a parallel bilayer of H-WTe2 on H-MoTe2 sliding from AbA BcB to AbA CaC stacking (stacking written from the bottom layer up, anion sites capitalized, lattice mismatch fully accommodated by strain) was studied in r²SCAN+rVV10 (remark: not checked against measurements), where its lattice constant equals 3.538 Å, its biaxial strain of the H-MoTe2 layer equals 0.06 %, its biaxial strain of the H-WTe2 layer equals -0.06 %, its change in the electrostatic potential step (vacuum above minus below) equals 101.3 mV, its switchable 2D polarization (half the magnitude of the change in the vertical dipole per area) equals 0.449 pC/m and its interlayer binding energy (in AbA CaC stacking) equals 21.17 meV/Å². SiH2(NEt2)2 adsorbed on bare monoclinic HfO2(-111) (coverage 0.57 per nm², intact) was studied in r²SCAN+rVV10, where its deformation energy of the surface equals 0.82 eV, its deformation energy of the adsorbate equals 1.79 eV, its interaction energy of the deformed adsorbate and surface equals -4.73 eV and its nonlocal dispersion term of the adsorption energy equals -0.90 eV. Within HSE06-D3(BJ)//r²SCAN+rVV10, the etch step (*O)3Sn(OH) + HCl(g) → (*O)3SnCl + H2O(g) (HCl replacing OH; Sn in place of the reacting Si atom) on α-cristobalite SiO2(101) with 4.9 single silanols per nm² (1.63 nm² cell) is found to have a calculated gap of the thin slab with its surface states (before the step) of 6.24 eV, a highest occupied level of the slab (before the step, relative to vacuum) of -9.16 eV, a lowest unoccupied level of the slab (before the step, relative to vacuum) of -2.92 eV, a calculated gap of the thin slab with its surface states (after the step, with any gaseous product gone) of 6.14 eV, a highest occupied level of the slab (after the step, with any gaseous product gone, relative to vacuum) of -9.02 eV and a lowest unoccupied level of the slab (after the step, with any gaseous product gone, relative to vacuum) of -2.88 eV. Within r²SCAN + T-matrix and Boltzmann transport, fluorine replacing nitrogen in wurtzite GaN (neutral, off-site F, vacancy–interstitial-like, directionally averaged) (remark: this method missed its lab check; rough, as it's largely extrapolated to long waves; rough, as an atom is too loosely held to be harmonic) is found to have a lattice thermal conductivity at 300 K (1e21 defects/cm³) of 21.9 W/(m K). an C guest atom in an interstitial hole of the asymmetric 64° (8 -9 1 12)/(3 2 -5 -18) grain boundary of A3 (hcp) Ru (MLFF-screened site, rank 21 out of 106 counting from the most stable, areal solute concentration 0.8 atoms/nm²) was studied in r2SCAN meta-GGA (remark: not checked against measurements), where its segregation energy from its most stable site in bulk Ru (negative if bound) equals -0.95 eV. Within HISS, oxygen vacancy near the a-Al2O3/a-InGaZnO4 interface (a-Al2O3 side, 1.2 Å from interface 1, local coordination 2 Al + 1 Ga) (remark: one site in one model; shallow levels aren't counted; includes a wider rearrangement of the stack; a lower structure may be missing) is found to have a stable charge across the gap of amorphous InGaZnO4 of 2 e. Within vdW-DF2, Ag(111) with adsorbed HfCl4 and no other surface species or termination layer (molecularly adsorbed at 0.87 per nm²) (remark: the same calculation in r2SCAN+rVV10 missed its lab check) is found to have an adsorption energy (negative if bound) of -0.38 eV. polar orthorhombic Hf0.5Zr0.5O2 (space group 29) with cation-site Sc at 6.25% and compensating O vacancies on 1.56% of the O sublattice (epitaxial constraint: polar phase (111), biaxial strain +3%, orientation of lowest energy for this phase, 1 SQS, Hf15Zr15Sc2O63) was studied in r²SCAN+rVV10, where its volume per cation site equals 34.60 Å³ and its mean in-plane stress (positive if tensile) equals 8.2 GPa. [Bi(HO2)(OH)(H2O)3]+ (solvent: water) (roughly square pyramidal, singlet, ligand bound by 1 O, protonated at O; ligand, in any protonation state: peroxide) was studied in ωB97M-V/SMD//B3LYP-D4 with no outer waters, where its Wiberg bond order from Bi to the ligand's O equals 0.55, its Wiberg bond order from Bi to hydroxide equals 0.72, its lowest Wiberg bond order from Bi to water equals 0.16 and its highest Wiberg bond order from Bi to water equals 0.26. Within rev-vdW-DF2//r²SCAN+rVV10, the removal of one surface atom as Mo(g) on H adsorbed on clean Mo(110), coverage 1.2 nm⁻² (0.84 nm² supercell) (remark: not checked against measurements; an upper bound) is found to have a removal energy (at the easiest site found, with any ligands taken from the surface) of 8.15 eV. polar orthorhombic ZrO2 (space group 29) with cation-site Sb at 12.5% and compensating O vacancies on 3.12% of the O sublattice (zero external stress, single Zr28Sb4O62 SQS cell, concerted ferroelectric switching by O migration across the cation layers via Pbcm) was studied in r²SCAN+rVV10 (remark: this method missed its lab check; real films switch at far lower fields), where its intrinsic coercive field from the path's steepest slope (forward) equals 14.2 MV/cm and its intrinsic coercive field from the path's steepest slope (backward) equals 12.5 MV/cm. Within rev-vdW-DF2, the reaction AlH(CH3)2* + NiCl2* → AlH(CH3)2Cl* + NiCl* on Al/Ni-terminated NiAl(110) (remark: this method missed its lab check; only an estimate, as no saddle converged; further bonds break past the saddle) is found to have an activation barrier from the separately adsorbed reactants of 1.04 eV. the gas-phase abstraction Ru(C2H5)Cp(CO)2 + Cl → Ru(C2H4)Cp(CO)2 + HCl was studied in collision theory for hard spheres 5 Å across (remark: not checked against measurements; no saddle was found, and the real rate may be far lower), where its log10 of an upper bound on the rate constant in cm³ molecule⁻¹ s⁻¹ (100 °C, high-pressure limit) equals -9.4, its log10 of an upper bound on the rate constant in cm³ molecule⁻¹ s⁻¹ (200 °C, high-pressure limit) equals -9.4, its log10 of an upper bound on the rate constant in cm³ molecule⁻¹ s⁻¹ (300 °C, high-pressure limit) equals -9.3 and its log10 of an upper bound on the rate constant in cm³ molecule⁻¹ s⁻¹ (400 °C, high-pressure limit) equals -9.3. Within r2SCAN meta-GGA, an In atom (bonded to 4 O and 1 H; to 5 O without the defect; 2.14 Å from the defect) at an O vacancy holding one H (charge +1; as H on metal; the missing O was bonded to 3 In; nearest metals In at 1.9 Å, In at 2.1 Å, In at 2.1 Å, Zn at 3.2 Å and Zn at 3.4 Å) in amorphous InGaZnO4 with a low mass density of 4.75 g cm⁻³ (remark: not checked against measurements; a learned potential made the glass; without the cell's charged background, about 0.2 eV higher per unit of positive charge; with the core hole its sign may differ) is found to have an initial-state In 1s binding-energy shift (relative to its element's mean in the defect-free film) of 0.28 eV and an initial-state In 1s binding-energy shift (relative to the same atom without the defect) of 0.84 eV. An O atom (of a hydroxyl; neighbours Zn at 2.05 Å (which has 5 O), In at 2.24 Å (6 O), Zn at 2.24 Å (4 O); H at 0.972 Å; 0.97 Å from the defect) at interstitial H (charge -1; as a hydroxyl; nearest metals Zn at 2.5 Å, In at 2.6 Å, Zn at 2.6 Å, Zn at 2.9 Å and Zn at 3.0 Å) in amorphous In-Ga-Zn oxide (In:Ga:Zn = 1:1:2) was studied in r2SCAN meta-GGA (remark: such values missed their lab check; a learned potential made the glass; it may ionize in a larger cell; metals trap two of the electrons, and in HSE06 such forms are almost never as stable as charge +1; includes a lasting rearrangement of the glass), where its quadrupole coupling C_Q of ¹⁷O equals -5.83 MHz and its field-gradient asymmetry η equals 0.18. Ti5Ge3 (P63/mcm) (r2SCAN structure) was studied in LAK, where its product ρλ of resistivity and mean free path (constant mean free path, along a) equals 29.5 ×10⁻¹⁶ Ω m², its product ρλ of resistivity and mean free path (constant mean free path, along c) equals 17.1 ×10⁻¹⁶ Ω m² and its product ρλ of resistivity and mean free path (constant mean free path, from the conductivity's mean over directions) equals 23.7 ×10⁻¹⁶ Ω m². Within PBE0-D3(BJ)//ωB97X-D3(BJ), the reaction GaFBr(g) + e⁻ → GaF(g) + Br⁻(g) (remark: not checked against measurements) is found to have a thermochemical threshold energy at 0 K of -1.81 eV. Within CCSD(T)//PBE0-D3(BJ), the gas-phase reaction PF3 + NH3 → PF2(NH2) + HF (remark: not checked against measurements) is found to have a reaction enthalpy at 298 K of 48.3 kJ/mol. Within DFT (PBEsol), Ta3B2 (P4/mbm, #127) (at the r2SCAN equilibrium geometry) is found to have a ballistic conductance per area (across the (001) plane) of 0.630 ×10¹⁵ S/m², a ballistic conductance per area (across the (100) plane) of 0.467 ×10¹⁵ S/m², a ballistic conductance per area (across the (110) plane) of 0.454 ×10¹⁵ S/m², a ballistic conductance per area (across the (101) plane) of 0.580 ×10¹⁵ S/m² and a ballistic conductance per area (across the (111) plane) of 0.552 ×10¹⁵ S/m². Gadolinium replacing molybdenum in 2H-MoS2 was studied in HSE06 hybrid DFT, where its distance from the Gd atom to its nearest neighbour, S (charge -1) equals 2.59 Å, its displacement of the Gd atom from the lattice site (charge -1) equals 0.02 Å, its distance from the Gd atom to its nearest neighbour, S (charge -2) equals 2.59 Å and its displacement of the Gd atom from the lattice site (charge -2) equals 0.02 Å. Within r²SCAN+rVV10, a top Zn atom (originally bonded to 3 O) carrying 2 Cl and 1 CH3CN (the surface has 2 H on its O atoms) on wurtzite-type ZnO(10-10), clean surface (1.34 nm² supercell) (remark: a state may be metastable) is found to have a Bader charge of the Zn atom of 1.27 e, a total Bader charge of the ligands of -1.19 e, an outward displacement of the Zn atom of 2.19 Å, a length of the Zn atom's shortest bond to the surface of 1.92 Å and a number of the Zn atom's remaining bonds to the surface of 1. An O atom (bonded to 4 In; to 3 In without the defect; 3.36 Å from the defect) at an O vacancy (charge +2; the missing O was bonded to 3 In and 1 Ga; nearest metals Ga at 2.1 Å, In at 2.2 Å, In at 2.6 Å, In at 2.6 Å and Ga at 3.3 Å) in amorphous indium-gallium oxide (2:1 In:Ga) was studied in LAK on r²SCAN geometries (remark: such values missed their lab check; a learned potential made the glass), where its quadrupole coupling C_Q of ¹⁷O equals -1.58 MHz. Within r²SCAN+rVV10 with PBEsol's Born charges and ε∞, TiO2:Al (rutile, 2 Al_Ti + 1 V_O in 8 f.u.) (single-domain epitaxial (001) film at 0 K, biaxial strain of -1%, fixed cell, most stable of the arrangements tested, Cm phase, ideal rutile frame with a ≤ b) (remark: this method missed its lab check; r2SCAN+rVV10 missed a lab check of how strain shifts anatase's soft mode; undoped rutile TiO2 comes out much too soft) is found to have a polarization induced by 1 MV/cm (normal to the film, in the softer sense) of 5.78 μC/cm² and an energy density stored at 1 MV/cm (normal to the film, in the softer sense) of 2.90 J/cm³. Within HSE06-D3(BJ) on r²SCAN+rVV10 geometries, a single Cl atom on freestanding graphene with one C monovacancy (remark: barely checked against measurements) is found to have a binding energy (at its deepest site, against the free atom, positive if bound) of 2.96 eV and an energy relative to ½ Cl2 (at its deepest site) of -1.64 eV.